Crystal, Symmetry, Method, Static dielectric constant, experiment
rhombohedral Zn2HfGeO6, "R3, no. 146", DFT (PBEsol), 23.7, -
griceite (lithium fluoride), -, r2SCAN meta-GGA, 8.5, static permittivity = 8.9 (cubic)